Compound, Symmetry, Theory, E_form [eV atom⁻¹], measured
Hf-Ti-W compound HfTiW, Imma, DFT-r2SCAN, 0.02, -
potassium beryllium chromium oxide (KBeCrO₃), P2₁/m, r2SCAN+U, -2.41, -
HgNp(SO4)2, P-3m1, r2SCAN+rVV10, -1.78, -
BaLa₂GeN₄, Cmcm, DFT-r2SCAN, -1.06, -
Ca-In-Bi compound Ca₂In₂Bi₃, C2/m, r2SCAN+rVV10, -0.50, -
HgSbAs, P3m1, r2SCAN+rVV10, 0.05, -
barium manganese phosphide (BaMnP), P4/nmm, r2SCAN+rVV10, -0.93, -
La2Pd3AgGe4, P-4m2, DFT-r2SCAN, -0.78, -
Fe-Al compound Fe₂Al, Cmcm, DFT-r2SCAN, -0.18, -
Sr2PtGa3, Pmm2, DFT-r2SCAN, -0.72, -
indium zirconium fluoride (InZrF₅), C2/c, DFT-r2SCAN, -3.35, -
Ba3P2, Ia-3, r2SCAN+rVV10, -1.19, "Ba3P2 (phase not stated): formation enthalpy -118 kcal/mol, or -1.02 eV/atom (298 K)"
ordered CuBr₀.₅Cl₁.₅, C2/m, r2SCAN+U+rVV10, -0.67, -
W-Ni-Ir compound WNi₈Ir₂, P1̄, DFT-r2SCAN, -0.02, -
La-Sc-Pt compound LaScPt, P4/nmm, DFT-r2SCAN, -0.99, -
hilgenstockite (TetCP), -, DFT-r2SCAN, -3.15, formation enthalpy -4760 kJ/mol
Sc3Nb2WC6, C2/m, DFT-r2SCAN, -0.67, -
FeCoPt3, P21/m, DFT-r2SCAN, -0.22, -
brannerite-type copper(II) metavanadate, C2/m, r2SCAN+U, -1.99, -
cadmium scandium indium chloride (CdScInCl₆), P312, r2SCAN+rVV10, -1.79, -
Mg-Pt-Cu compound MgPt₂Cu, P4/mmm, DFT-r2SCAN, -0.58, -
ordered Mg₀.₅Cd₀.₅Se, I4̄2d, r2SCAN+rVV10, -1.09, -
V-Mo-Fe compound V₃MoFe₂, P4/mmm, DFT-r2SCAN, -0.06, -
Nb-Ru compound Nb₁₅Ru, Pm3̄m, DFT-r2SCAN, -0.07, -